With r²SCAN+U+rVV10, we obtain for rhombohedral francium vanadium bromide Fr₃VBr₆ in R3̄c a magnetization of 0.055 T.